Simulation summary

am-InGaZnO4 with a surface OH concentration of 6.9 per nm², N atom (in C12H29N3Ta; bonded to 2 C and Ta) of the adsorbed product of the step O-H* + Ta(NtBu)(NEt2)3 → O-Ta(NtBu)(NEt2)2* + HNEt2, adsorbate coverage of 0.86 per nm²; PBEsol ΔSCF on r²SCAN+rVV10 geometries (remark: not checked against measurements; one small patch, and a learned potential made the glass; the surface is metastable, as it has a lower form; the product may have lower forms); core-level nitrogen 1s binding-energy shift relative to N bonded to 2 C and Ta in gaseous Ta(NtBu)(NEt2)3 -0.60 eV
wurtzite AlN in P63mc, Y on Al's site next to interstitial H, charge +1, atom: N with 1 H at 1.02 Å, 3 Al at 1.95 to 1.98 Å and 1 Y at 2.21 Å, 1.0 Å from the defect; r²SCAN ΔSCF (remark: such values missed their lab check); ΔBE(N 1s) vs. defect-free bulk 1.97 eV; N 1s BE shift due to initial-state effects, relative to the perfect lattice 1.80 eV; final-state contribution to the N 1s core-level shift relative to the perfect crystal 0.17 eV
clean Si(100)-p(2×2) with buckled dimers, N atom (in C8H24N4Ta; bonded to 2 C and Ta; one of 3 alike) of reacted Ta(NMe2)5 (split into C6H18N3Ta (on Si) and 2 × C2H6N (on Si)), adsorbate coverage of 0.85 per nm²; r²SCAN ΔSCF on r²SCAN+rVV10 geometries (remark: not checked against measurements; other products may be lower); N 1s core-level shift vs. N bonded to 2 C and Ta in gas-phase Ta(NMe2)5, averaged over 5 such atoms 1.46 eV; initial-state contribution to the N 1s core-level binding-energy shift relative to N bonded to 2 C and Ta in gaseous Ta(NMe2)5, averaged over 5 such atoms 2.94 eV; screening contribution to the N 1s binding-energy shift relative to N bonded to 2 C and Ta in pentakis(dimethylamido)tantalum vapour, averaged over 5 such atoms -1.48 eV
Al0.25Ga0.75N capped with SiO2 on its polar surfaces, N atom (bonded to 1 Al at 1.80 Å and 3 Ga at 1.90 to 1.96 Å; 1.9 Å from the defect's centre; 1.6 Å into the Al0.25Ga0.75N from the interface at the metal face (0001) of Al0.25Ga0.75N) at a Ga dangling bond (backed by three N) (charge +1; 0.7 Å into the Al0.25Ga0.75N from the interface at the metal face (0001) of Al0.25Ga0.75N) in a stack; HSE06 ΔSCF (remark: atoms' shifts narrowly missed their lab check; one small model of the interface); N 1s CLS vs. the mean BE in the defect-free Al0.25Ga0.75N interior 0.35 eV
SiO2/Si3N4, N atom (bonded to 1 H at 1.01 Å and 2 Si at 1.70 to 1.74 Å; 5.1 Å from the defect's centre; 2.9 Å into the amorphous Si3N4 from the other interface) at an N vacancy (charge -3; 5.8 Å into the amorphous Si3N4 from the interface) in a stack; PBEsol ΔSCF on HSE06 geometries (remark: atoms' shifts narrowly missed their lab check; one small model of the interface; atoms move off their sites; a lower structure may be missing); N 1s core-level shift (CLS) referenced to the same atom in the defect-free cell -0.65 eV; ΔEB^initial(N 1s) vs. the same atom without the defect -0.58 eV; final-state contribution to the N 1s core-level shift relative to the same atom without the defect -0.07 eV
hydroxylated (0001) slab of wurtzite ZnO (bridging OH: 5.6 nm⁻²), N atom (in C4H13N2Si; bonded to 2 C and Si; one of 2 alike) of the adsorbed product of the step O-H* + SiH(NMe2)3 → O-SiH(NMe2)2* + HNMe2, adsorbate coverage of 0.92 per nm²; PBEsol ΔSCF on r²SCAN+rVV10 geometries (remark: not checked against measurements; the slab has an unscreened polarization field; the product may have lower forms); N 1s CLS (ref.: N bonded to 2 C and Si in SiH(NMe2)3 gas) -1.56 eV
clean Ge(100)-p(2×2) with buckled dimers, N atom (bonded to 2 C and Hf, and to Ge of the surface; one of 2 alike) of intact adsorbed HfCp(NMe2)3, adsorbate coverage of 0.78 per nm²; HSE06 ΔSCF on r²SCAN+rVV10 geometries (remark: not checked against measurements; partly dissociated, with a bond stretched by over 18%); core-level N 1s binding-energy shift relative to N bonded to 2 C and Hf in gaseous HfCp(NMe2)3, a mean over 3 such atoms 0.99 eV
clean (110) surface of molybdenum, N atom (bonded to C and W, and to Mo of the surface; one of 2 alike) of intact adsorbed W(NtBu)2(NMe2)2, adsorbate coverage of 0.65 per nm²; r²SCAN ΔSCF on r²SCAN+rVV10 geometries (remark: not checked against measurements; partly dissociated, with a bond stretched by over 18%; at best metastable, as a reacted form is lower); core-level N 1s binding-energy shift (relative to N bonded to C and W in gaseous W(NtBu)2(NMe2)2, after adding the adsorbate-free surface's work function) -0.53 eV; initial-state part of the N 1s shift (relative to N bonded to C and W in gaseous W(NtBu)2(NMe2)2, after adding the adsorbate-free surface's work function) 1.79 eV; final-state (screening) part of the N 1s shift (relative to N bonded to C and W in gaseous W(NtBu)2(NMe2)2, after adding the adsorbate-free surface's work function) -2.32 eV
Al2SiO5/GaN(0001) interface, N atom (bonded to 1 Ge at 1.81 Å and 3 Ga at 1.98 to 2.13 Å; bonded to the added Ge; 1.5 Å into the GaN from the interface at the Ga face (0001) of GaN) at a Ga dangling bond (backed by three N) with Ge in place of the Ga (charge +2; 1.3 Å into the GaN from the interface at the Ga face (0001) of GaN) in a stack; HSE06 ΔSCF (remark: atoms' shifts narrowly missed their lab check; one small model of the interface); N 1s core-level shift (CLS) referenced to the same atom in the defect-free cell 2.07 eV
bare (10-10) face of GaN, N atom (bonded to 2 C, and to Ga of the surface) of intact adsorbed pyridine, adsorbate coverage of 1.01 per nm²; PBEsol ΔSCF on r²SCAN+rVV10 geometries (remark: not checked against measurements; less sure, as electrons probably drifted into a level that the hole pulls down); N 1s core-level shift vs. N bonded to 2 C in gas-phase pyridine 0.90 eV
Si3N4 on Si(001), N atom (bonded to 3 Si at 1.68 to 1.72 Å; 3.4 Å from the defect's centre; 3.8 Å into the amorphous Si3N4 from the other interface) at interstitial H (charge +1; 4.2 Å into the amorphous Si3N4 from the interface) in a stack; r²SCAN ΔSCF on HSE06 geometries (remark: atoms' shifts narrowly missed their lab check; one small model of the interface); N 1s core-level shift (CLS) referenced to the same atom in the defect-free cell 0.88 eV
(2×2)-O/Ru(0001) (0.25 ML, hcp hollow), N atom (bonded to 2 H and C, and to Ru of the surface) of intact adsorbed MeNH2, adsorbate coverage of 0.99 per nm²; r²SCAN ΔSCF on r²SCAN+rVV10 geometries (remark: not checked against measurements); core-level N 1s binding-energy shift (relative to N bonded to 2 H and C in gaseous MeNH2, after adding the adsorbate-free surface's work function) -0.12 eV; initial-state part of the N 1s shift (relative to N bonded to 2 H and C in gaseous MeNH2, after adding the adsorbate-free surface's work function) 3.01 eV; final-state (screening) part of the N 1s shift (relative to N bonded to 2 H and C in gaseous MeNH2, after adding the adsorbate-free surface's work function) -3.13 eV
bare (-111) surface of monoclinic HfO2, N atom (bonded to 3 C, and to Hf of the surface) of intact adsorbed NMe3, adsorbate coverage of 0.76 per nm²; r²SCAN ΔSCF on r²SCAN+rVV10 geometries (remark: not checked against measurements); core-level N 1s binding-energy shift (relative to N bonded to 3 C in gaseous NMe3) 0.78 eV; initial-state part of the N 1s shift (relative to N bonded to 3 C in gaseous NMe3) 2.37 eV; final-state (screening) part of the N 1s shift (relative to N bonded to 3 C in gaseous NMe3) -1.59 eV
adsorbate-free β-Si3N4(0001), N atom (bonded to 2 C and Si, and to Si of the surface; N-C 1.49 to 1.51 Å, N-Si 2.13 Å, N-surface Si 1.81 Å) of intact adsorbed SiH2(NEt2)2, adsorbate coverage of 0.67 per nm²; HSE06 ΔSCF on r²SCAN+rVV10 geometries (remark: not checked against measurements; the surface is metastable, as it has a lower form; partly dissociated, with a bond stretched by over 18%; at best metastable, as a reacted form is lower); N 1s core-level shift (CLS) vs. N bonded to 2 C and Si in gas-phase BDEAS 1.17 eV
BN in F-43m, S on N's site next to interstitial H, charge 0, atom: N with 4 B at 1.54 to 1.57 Å, 1.9 Å from the defect; r²SCAN ΔSCF (remark: such values missed their lab check); ΔBE(N 1s) vs. defect-free bulk -0.46 eV; N 1s BE shift due to initial-state effects, relative to the perfect lattice -0.31 eV; final-state contribution to the N 1s core-level shift relative to the perfect crystal -0.15 eV
fully strained Al0.25Ga0.75N on (0001) GaN, N atom (bonded to 4 Ga at 1.94 to 1.96 Å; 3.2 Å from the defect's centre; 6.1 Å into the GaN from the interface at the N face (000-1) of GaN) at an N vacancy (charge 0; spin moment 1 μB; 6.2 Å into the GaN from the interface at the N face (000-1) of GaN) in a stack; r²SCAN ΔSCF on HSE06 geometries (remark: atoms' shifts narrowly missed their lab check; one small model of the interface; the alloy is an ordered stand-in; the mean of any spin-split line); N 1s CLS vs. the mean BE in the defect-free GaN interior -0.14 eV
nitrided SiO2 on 4H-SiC(11-20), N atom (bonded to 1 H at 1.03 Å and 3 Si at 1.83 to 1.90 Å; bonded to the added H; 0.8 Å into the 4H-SiC from the interface) at interstitial H (charge +1; at the interface) in a stack; r²SCAN ΔSCF on HSE06 geometries (remark: atoms' shifts narrowly missed their lab check; one small model of the interface); N 1s core-level shift (CLS) referenced to the same atom in the defect-free cell 2.88 eV
bare NiSi (010) substrate (Pnma axes, b < a, c), N atom (bonded to 2 C and Ta, and to Si of the surface) of intact adsorbed Ta(NMe2)5, adsorbate coverage of 0.44 per nm²; r²SCAN ΔSCF on r²SCAN+rVV10 geometries (remark: not checked against measurements; the thin slab distorts; the surface is metastable, as it has a lower form; at best metastable, as a reacted form is lower); core-level N 1s binding-energy shift (relative to N bonded to 2 C and Ta in gaseous Ta(NMe2)5, a mean over 5 such atoms, after adding the adsorbate-free surface's work function) 1.82 eV; initial-state part of the N 1s shift (relative to N bonded to 2 C and Ta in gaseous Ta(NMe2)5, a mean over 5 such atoms, after adding the adsorbate-free surface's work function) 3.71 eV; final-state (screening) part of the N 1s shift (relative to N bonded to 2 C and Ta in gaseous Ta(NMe2)5, a mean over 5 such atoms, after adding the adsorbate-free surface's work function) -1.89 eV
bare (-111) surface of monoclinic ZrO2, N atom (bonded to 3 Si, and to Zr of the surface) of intact adsorbed trisilylamine, adsorbate coverage of 0.75 per nm²; HSE06 ΔSCF on r²SCAN+rVV10 geometries (remark: not checked against measurements; at best metastable, as a reacted form is lower); N 1s chemical shift referenced to the nitrogen atom bonded to 3 Si in the free SiH3(NSi2H6) molecule -1.41 eV
TiN(001)/monoclinic HfO2(010)/TiN(001) capacitor with excess oxygen (3.7 atoms/nm²), N atom (bonded to 5 Ti at 2.09 to 2.27 Å and 1 La at 2.87 Å; bonded to the added La; in the electrode's outer plane) at La on Hf's site (2.8 Å into the monoclinic HfO2(010) from the electrode's outer plane) in a stack; LAK ΔSCF on r²SCAN geometries (remark: atoms' shifts narrowly missed their lab check; one small model of the interface); N 1s core-level shift (CLS) referenced to the same atom in the defect-free cell 0.12 eV
GaN capped with Si3N4 on its polar surfaces, N atom (bonded to 4 Ga at 1.93 to 1.97 Å; 3.2 Å from the defect's centre; 5.9 Å into the GaN from the interface at the N face (000-1) of GaN) at an N vacancy (charge -1; 6.0 Å into the GaN from the interface at the N face (000-1) of GaN) in a stack; PBEsol ΔSCF on HSE06 geometries (remark: atoms' shifts narrowly missed their lab check; one small model of the interface); N 1s core-level shift (CLS) referenced to the same atom in the defect-free cell -0.59 eV; ΔEB^initial(N 1s) vs. the same atom without the defect -0.46 eV; final-state contribution to the N 1s core-level shift relative to the same atom without the defect -0.13 eV
4H-SiC in P63mc, Ga on Si's site next to N on C's site, 4H polytype, charge 0, on the Si site with 4 C at 1.89 to 1.90 Å and the C site with 4 Si at 1.88 to 1.90 Å, atom: N with 3 Si at 1.85 Å and 1 Ga at 2.09 Å, part of the defect; PBEsol ΔSCF on r²SCAN geometries (remark: such values missed their lab check); N 1s XPS chemical shift vs. N on the C site (q = +1) -0.88 eV
SiO2/GaN(1-100) interface, N atom (bonded to 1 Si at 1.78 Å and 3 Ga at 1.88 to 1.96 Å; 1.9 Å from the defect's centre; 0.9 Å into the GaN from the interface) at a Ga dangling bond (backed by three N) (charge +1; 1.0 Å into the GaN from the interface) in a stack; PBEsol ΔSCF on HSE06 geometries (remark: atoms' shifts narrowly missed their lab check; one small model of the interface); N 1s core-level shift (CLS) referenced to the same atom in the defect-free cell 0.99 eV; ΔEB^initial(N 1s) vs. the same atom without the defect 1.08 eV; final-state contribution to the N 1s core-level shift relative to the same atom without the defect -0.09 eV
clean (111) surface of platinum, N atom (in C2H6N; bonded to 2 C, and to 2 Pt of the surface) of the adsorbed product of the step SiMe3* → SiMe2* + Me* (earlier: SiMe3(NMe2) dissociates at its bond to NMe2), adsorbate coverage of 0.94 per nm²; r²SCAN ΔSCF on r²SCAN+rVV10 geometries (remark: not checked against measurements; the program warned about the relaxation's electronic state; the product may have lower forms); core-level N 1s binding-energy shift (relative to N bonded to 2 C and Si in gaseous SiMe3(NMe2), after adding the adsorbate-free surface's work function) 0.55 eV; initial-state contribution to ΔEB(N 1s), referred to the vacuum level by adding the adsorbate-free slab's work function, relative to the N site with one Si and 2 C neighbors in (CH3)3SiN(CH3)2(g) 4.30 eV; relaxation contribution to the N 1s XPS chemical shift (referenced to N with 2 C and one Si as bonded neighbors in TMSDMA vapor, work function of the surface before adsorption added) -3.75 eV
Si2N2O/Si(001), N atom (bonded to 3 Si at 1.69 to 1.75 Å; 2.9 Å from the defect's centre; 3.6 Å into the amorphous Si2N2O from the interface) at an N vacancy (charge +1; 4.6 Å into the amorphous Si2N2O from the interface) in a stack; PBEsol ΔSCF on HSE06 geometries (remark: atoms' shifts narrowly missed their lab check; one small model of the interface); N 1s XPS peak shift toward higher binding energy from the average position inside the amorphous Si2N2O before the defect is introduced 0.61 eV; initial-state part of ΔEB(N 1s) w.r.t. the mean EB of interior sites in amorphous Si2N2O with the defect absent 0.72 eV; final-state relaxation component of the nitrogen 1s photoemission shift from the average line inside the amorphous Si2N2O before the defect is introduced -0.11 eV
zircon-type hafnium(IV) silicate, N_{O}-Si_{Hf} complex, charge +1, atom: N with 1 O at 1.52 Å and 2 Si at 1.80 to 1.86 Å, part of the defect; PBEsol ΔSCF on r²SCAN geometries (remark: such values missed their lab check); N 1s XPS chemical shift vs. N on the O site (q = -1) 4.32 eV
ZB indium monophosphide, N_{P}-S_{P} complex, charge +1, atom: N with 4 In at 2.22 to 2.27 Å, part of the defect; PBEsol ΔSCF on r²SCAN geometries (remark: such values missed their lab check; one k-point can split like atoms by about 0.3 eV); N 1s XPS chemical shift vs. N on the P site (q = 0) 0.27 eV
hydroxylated bixbyite In2O3(111) surface with 3.4 bridging OH groups per nm², N atom (in C12H33HfN4; bonded to 2 C and Hf; N-C 1.45 to 1.46 Å, N-Hf 2.07 Å; one of 2 alike) of reacted Hf(NEtMe)4 (turned into C12H33HfN4 (with H from the slab, on O)), adsorbate coverage of 0.56 per nm²; PBEsol ΔSCF on r²SCAN+rVV10 geometries (remark: not checked against measurements; other products may be lower); N 1s BE shift with respect to N attached to 2 C and one Hf in gas-phase tetrakis(ethylmethylamino)hafnium -0.56 eV
clean (110) surface of tungsten, N atom (in C4H12N2Ti; bonded to 2 C and Ti, and to W of the surface) of the adsorbed product of the step Ti(NMe2)3* → Ti(NMe2)2* + NMe2* (earlier: Ti(NMe2)4 dissociates at its bond to NMe2), adsorbate coverage of 0.88 per nm²; PBEsol ΔSCF on r²SCAN+rVV10 geometries (remark: not checked against measurements; the product may have lower forms); N 1s BE shift vs. N bonded to 2 C and Ti in Ti(NMe2)4(g) (adsorbate-free surface WF added) 0.57 eV
α-cristobalite SiO2(101) surface with 4.9 single silanol groups per nm², N atom (in C6H18N3Zr; bonded to 2 C and Zr; one of 2 alike) of the adsorbed product of the step O-Zr(NEtMe)3* + NH3 → O-Zr(NH2)(NEtMe)2* + HNEtMe (earlier: Zr(NEtMe)4 binds at O-H and loses NEtMe as HNEtMe), adsorbate coverage of 0.61 per nm²; PBEsol ΔSCF on r²SCAN+rVV10 geometries (remark: not checked against measurements; the product may have lower forms); N 1s CLS vs. N bonded to 2 C and Zr in gaseous tetrakis(ethylmethylamido)zirconium(IV) 0.20 eV
TiO2(001) (anatase, hydroxylated, terminal OH at 4.7 nm⁻²), N atom (in C6H16N, which has no bond to the surface; bonded to H and 3 C; donating an H bond to O) of reacted NEt3 (turned into C6H16N (with H from the slab, with no bond to the surface)), adsorbate coverage of 0.78 per nm²; HSE06 ΔSCF on r²SCAN+rVV10 geometries (remark: not checked against measurements; the real surface's full reconstruction is left out; other products may be lower); core-level N 1s binding-energy shift (relative to N bonded to 3 C in gaseous NEt3) 3.14 eV
adsorbate-free (111) surface of CoSi2 with Si/Co/Si as its top three atomic layers, N atom (bonded to 2 C and Hf, and to Si of the surface; one of 3 alike) of intact adsorbed HfCp(NMe2)3, adsorbate coverage of 0.91 per nm²; r²SCAN ΔSCF on r²SCAN+rVV10 geometries (remark: not checked against measurements; partly dissociated, with a bond stretched by over 18%); core-level N 1s binding-energy shift (relative to N bonded to 2 C and Hf in gaseous HfCp(NMe2)3, a mean over 3 such atoms, after adding the adsorbate-free surface's work function) 1.35 eV; initial-state part of the N 1s shift (relative to N bonded to 2 C and Hf in gaseous HfCp(NMe2)3, a mean over 3 such atoms, after adding the adsorbate-free surface's work function) 3.32 eV; final-state (screening) part of the N 1s shift (relative to N bonded to 2 C and Hf in gaseous HfCp(NMe2)3, a mean over 3 such atoms, after adding the adsorbate-free surface's work function) -1.97 eV